DFT results

Calculations on the product complex of the gas-phase protolysis Ir(Me-amd)(CO)2 + CH3OH → Ir(CH3O)(CO)2 + HMe-amd (singlet; HMe-amd: N,N'-dimethylacetamidine, Me-amd: N,N'-dimethylacetamidinate) with PBE0-D3(BJ)//ωB97X-D3(BJ) (remark: not checked against measurements) yield an enthalpy relative to the separated reactants at 298 K of -47.1 kJ mol⁻¹.
Calculations on the reactant-side complex (gas-phase protolysis, Pt(OH)F5 + H2O → Pt(OH)2F4 + HF) (on the triplet surface) with r²SCAN-D4//ωB97X-D3(BJ) (remark: not checked against measurements; strong spin-orbit coupling is left out) yield an enthalpy relative to the separated reactants at 298 K of -24.4 kJ mol⁻¹.
With r²SCAN-D4//ωB97X-D3(BJ), we obtain for the product complex (PC) for the ligand exchange SnH2Cl2(g) + AlH3(g) → SnH3Cl(g) + AlH2Cl(g) (multiplicity = 1) (remark: not checked against measurements) an enthalpy relative to the separated reactants at 298 K of -139.9 kJ mol⁻¹.
Calculations on the reactant complex of the gas-phase addition MoO2(acac)2 + CH3OH → MoO(CH3O)(acac)2(OH) (singlet; acac: acetylacetonate) with ωB97M-V//ωB97X-D3(BJ) (remark: not checked against measurements) yield an enthalpy relative to the separated reactants at 298 K of -33.7 kJ mol⁻¹.
With PBE0-D3(BJ)//ωB97X-D3(BJ), we obtain for the reactant complex of the gas-phase ligand exchange NiH(tmeda)Cl + AlH3 → NiH2(tmeda) + AlH2Cl (triplet; tmeda: tetramethylethylenediamine) (remark: not checked against measurements; a ground state's spin is unsure) an enthalpy relative to the separated reactants at 298 K of -159.8 kJ mol⁻¹.
With ωB97M-V//ωB97X-D3(BJ), we obtain for the precursor complex for the gas-phase MoF5 + SiF2 → Mo(SiF3)F4 insertion (in the doublet electronic state) (remark: not checked against measurements) an enthalpy relative to the separated reactants at 298 K of -66.4 kJ mol⁻¹.
With r²SCAN-D4//ωB97X-D3(BJ), we obtain for the reactant-side complex (gas-phase protolysis, Ti(CH3)Cl3 + N2H4 → Ti(NH2NH)Cl3 + CH4) (multiplicity = 1) (remark: not checked against measurements) an enthalpy relative to the separated reactants at 298 K of -72.3 kJ mol⁻¹.
With ωB97M-V//ωB97X-D3(BJ) (ωB97X-V for some structures), we obtain for the product complex of the gas-phase ligand exchange NiH(tmeda)Cl + AlH3 → NiH2(tmeda) + AlH2Cl (triplet; tmeda: tetramethylethylenediamine) (remark: not checked against measurements; a ground state's spin is unsure) an enthalpy relative to the separated reactants at 298 K of -154.5 kJ mol⁻¹.
Calculations on the reactant-side complex (gas-phase protolysis, CoCl2 + HCOOH → Co(HCOO)Cl + HCl) (on the quartet potential energy surface) with ωB97M-V//ωB97X-D3(BJ) (remark: not checked against measurements) yield an enthalpy relative to the separated reactants at 298 K of -100.4 kJ mol⁻¹.
Calculations on the post-reaction complex of the gas-phase protolysis WOCl3F + HCl → WOCl4 + HF (multiplicity = 1) with PW6B95-D3(BJ)//ωB97X-D3(BJ) (remark: not checked against measurements) yield an enthalpy relative to the separated reactants at 298 K of -7.9 kJ mol⁻¹.
Calculations on the product complex of the gas-phase protolysis Rh(CH2CHCHCH2)Cp + HBr → Rh(CH2CHCHCH2)Br + CpH (singlet) with r²SCAN-D4//ωB97X-D3(BJ) (remark: not checked against measurements) yield an enthalpy relative to the separated reactants at 298 K of -44.3 kJ mol⁻¹.
With PW6B95-D3(BJ)//ωB97X-D3(BJ), we obtain for the reactant complex of the gas-phase abstraction Ni(dmap)2 + OH → Ni(CH3N(CH2)CH2CH(CH3)O)(dmap) + H2O (doublet; dmap: 1-dimethylamino-2-propoxide) (remark: not checked against measurements) an enthalpy relative to the separated reactants at 298 K of -140.1 kJ mol⁻¹.
Calculations on the product complex of the gas-phase ligand exchange SiH2I2 + Al(N(CH3)2)3 → SiHI2N(CH3)2 + AlH(N(CH3)2)2 (singlet) with PW6B95-D3(BJ)//ωB97X-D3(BJ) (remark: not checked against measurements) yield an enthalpy relative to the separated reactants at 298 K of -87.7 kJ mol⁻¹.
With r²SCAN-D4//ωB97X-D3(BJ), we obtain for an intermediate of the gas-phase oxidative addition RuCl2(CO)2 + CH4 → RuH(CH3)Cl2(CO)2 (singlet, with both the old and the new bonds) (remark: not checked against measurements) an enthalpy relative to the separated reactants at 298 K of -17.3 kJ mol⁻¹.
Calculations on the reactant-side complex (gas-phase protolysis, RuO(OH)2F2 + H2O → RuO(OH)3F + HF) (multiplicity = 1) with ωB97M-V//ωB97X-D3(BJ) (remark: not checked against measurements) yield an enthalpy relative to the separated reactants at 298 K of -30.7 kJ mol⁻¹.
With r²SCAN-D4//ωB97X-D3(BJ), we obtain for the reactant-side complex (gas-phase protolysis, Ti(CH3O)3I + CH3OH → Ti(CH3O)4 + HI) (multiplicity = 1) (remark: not checked against measurements) an enthalpy relative to the separated reactants at 298 K of -45.5 kJ mol⁻¹.
Calculations on the reactant complex of the gas-phase abstraction Ti(CH3)Cl3 + NH2 → Ti(CH2)Cl3 + NH3 (doublet) with ωB97M-V//ωB97X-D3(BJ) (remark: not checked against measurements) yield an enthalpy relative to the separated reactants at 298 K of -56.0 kJ mol⁻¹.
With ωB97M-V//ωB97X-D3(BJ), we obtain for the reactant complex of the gas-phase protolysis Si(CH3)3(N(CH3)2) + CH3CH2OH → Si(CH3)2(N(CH3)2)(OCH2CH3) + CH4 (singlet) (remark: not checked against measurements) an enthalpy relative to the separated reactants at 298 K of -29.0 kJ mol⁻¹.
With PW6B95-D3(BJ)//ωB97X-D3(BJ), we obtain for an intermediate of the gas-phase ligand exchange Ti(CH3)2Cp2 + AlCl3 → Ti(CH3)2CpCl + AlCpCl2 (2S+1 = 1, both reactant-side and product-side bonds present) (remark: not checked against measurements) an enthalpy relative to the separated reactants at 298 K of -9.6 kJ mol⁻¹.
With PBE0-D3(BJ)//ωB97X-D3(BJ), we obtain for the reactant complex of the gas-phase abstraction Rh(EtCp)(CO)2 + NH2 → Rh(cyclo[C(CHCH3)CHCHCHCH])(CO)2 + NH3 (doublet) (remark: not checked against measurements) an enthalpy relative to the separated reactants at 298 K of -15.2 kJ mol⁻¹.
With PW6B95-D3(BJ)//ωB97X-D3(BJ), we obtain for the product complex of the gas-phase silylation Ta((CH3)3CN)(N(CH3)2)3 + SiH2Cl2 → Ta((CH3)3CN)(N(CH3)2)2(SiHCl2) + HN(CH3)2 (multiplicity = 1) (remark: not checked against measurements) an enthalpy relative to the separated reactants at 298 K of -31.6 kJ mol⁻¹.
Calculations on the product complex (PC) for the ligand exchange ReCl5(g) + BH3(g) → ReHCl4(g) + BH2Cl(g) (on the triplet surface) with r²SCAN-D4//ωB97X-D3(BJ) (remark: not checked against measurements; strong spin-orbit coupling is left out) yield an enthalpy relative to the separated reactants at 298 K of -110.7 kJ mol⁻¹.
Calculations on the reactant complex of the gas-phase abstraction Al(CH3CH(CH3)O)(CH3)2 + F → Al(CH3CH(CH3)O)(CH2)(CH3) + HF (in the doublet electronic state) with r²SCAN-D4//ωB97X-D3(BJ) (remark: not checked against measurements) yield an enthalpy relative to the separated reactants at 298 K of -369.1 kJ mol⁻¹.
With PBE0-D3(BJ)//ωB97X-D3(BJ), we obtain for an intermediate of the gas-phase ligand exchange HfI4 + BCl3 → HfClI3 + BCl2I (singlet, with both the old and the new bonds) (remark: not checked against measurements) an enthalpy relative to the separated reactants at 298 K of -3.2 kJ mol⁻¹.